When the (010) surface plane of Pd₂ZnSi (space group #4) is calculated with r²SCAN, the E_surf is 1.29 J/m^2.
We ran r²SCAN on Ti₂TaC₂As₂ (space group #164) and found that its theoretical density is 7.83 g/cc, its E_hull (compound itself excluded from the hull) is 140 meV/atom, its E_coh is 6.16 eV per atom and its total DOS at the Fermi energy is 0.45 per eV per atom.
We ran r²SCAN on the (110) surface plane of SnMoO₄ (space group #198) and found that its E_surf is 0.26 J/m^2.
When Dy₂O₃ (space group #137) is calculated with r²SCAN, the weighted surface energy of the Wulff shape is 1.08 J/m^2, the area fraction of the dominant facet family in the Wulff shape is 78 %, the equilibrium morphology flatness is 1.02, the elongation of the crystal's equilibrium form is 1, the Wulff crystal sphericity is 0.89 and the nanoparticle formation energy (size 5 nm) is -3.713 eV per atom.
When KTlLa2Se4 (space group R-3m) is calculated with r2SCAN+rVV10, the E_form is -1.87 eV per atom.
We ran r²SCAN on the (0001) surface of CaRu2O6 (space group P-31m) (remark: may be polar) and found that its E_surf is 1.16 J/m^2.
We ran r²SCAN on Na₂CaMo₆Se₈ (space group #1) and found that its mean atomic volume is 22.0 Å^3/atom.
When Cs₂La₂AsS₂ (space group #166) is calculated with optB86b-vdW, the E_form is -1.59 eV per atom.
We ran r2SCAN+rVV10 on Be₂AlSbTe₂ (space group #36) and found that its mean atomic volume is 24.6 Å^3/atom.
When the (100) surface plane of Cu₉O₈(O₂) (space group #14) is calculated with r2SCAN+U+rVV10, the ionization potential is 8.25 eV.
We ran r2SCAN+D4 on WS (space group #176) and found that its shear modulus μ is 22 GPa and its E-modulus is 55 GPa.
When Cu₁₅Al₁₆S₃₂ (space group #81) (treated as non-magnetic) is calculated with r²SCAN, the theoretical density is 3.42 g/cc, the E_coh is 4.31 eV per atom and the total DOS at the Fermi energy is 0.259 per eV per atom.